DFT results

When SmTlO2 (space group R-3m, #166) is calculated with DFT-r2SCAN (remark: 4f moments left out), the total magnetic moment per atom is 0.00 μ_B/atom.